| Compound | Symmetry | System | Functional | Remark | Result |
|---|---|---|---|---|---|
| ordered MoS0.5Se1.5 | - | two-dimensional crystal, +2% in-plane uniaxial strain perpendicular to the shortest lattice vector | PBE+rVV10L | doubtful | electron affinity 3.9 eV |
| monoclinic Nb3TiO8 | C2/m, #12 | (001) biaxial strain, ε∥ = -4.5%, ε⊥ = 0 | DFT-PBE | - | mean nearest-neighbour distance 1.966 Å; shortest Ti–neighbor distance in the first coordination shell 1.948 Å; distance from titanium to the furthest atom in its first coordination sphere 1.973 Å |
| orthorhombic ordered W0.5Mo0.5O3 | Cmm2, #35 | 6 GPa | HSE06@PBE | - | calculated Eg^dir 2.651 eV |
| orthorhombic CaCdSn2 | Amm2, #38 | - | PET-MAD-S 1.6 (machine-learned potential) | without LO-TO splitting | ω_max(Γ) 196 cm-1 |
| D022 TaAl3 | - | - | RPBE | - | D(E) averaged from about 0.2 eV below to about 0.2 eV above EF 0.166 states/eV per atom; average band velocity magnitude at EF 3.449 10⁵ m/s |
| Sn3GeO8 | C2/m | +3% biaxial strain in the (010) plane | DFT-PBEsol | - | distance from tin to the furthest atom in its first coordination sphere 2.149 Å; out-of-plane strain ε⊥ for the (010) orientation -1.819 % |
| orthorhombic ordered In0.5Ga0.5As | Pmmn, #59 | - | DFT-PBEsol | - | ΔHf 0.0 eV per atom |
| tetragonal Ca4BiAs | I4mm, #107 | 0.5 GPa | PET-OMAD-S (machine-learned potential) | without LO-TO splitting | ω_max(Γ) 230 cm-1 |
| rhombohedral Li2AuCuCd4 | R3m, #160 | - | PET-OMAD-S (machine-learned potential) | - | wavenumber of the lowest-lying optical phonon at the Brillouin zone centre (negative if imaginary) 44.33 cm-1 |
| orthorhombic CoPt3Cu3 | Imm2, #44 | biaxially strained by +0.75% in the (001) plane | DFT-PBE | - | D(E) averaged from about 0.2 eV below to about 0.2 eV above EF 1.142 states/eV per atom; spin polarization around the Fermi energy -41.59 %; largest atomic spin magnetic moment 1.800 μ_B |
| InS | - | two-dimensional crystal, uniaxial Δa/a0 = +1.2%, with a the shortest lattice vector | CHGNet 0.3.0 (machine-learned potential) | - | E_strained − E_unstrained 0.331 meV/atom; uniaxial stress (tension positive) 0.237 N/m |
| Mg2Cd2HgSe5 | P3m1 | - | DFT-PBE | doubtful: the gap is so narrow that the bands may be inverted | average electron effective mass 0.06 m_e |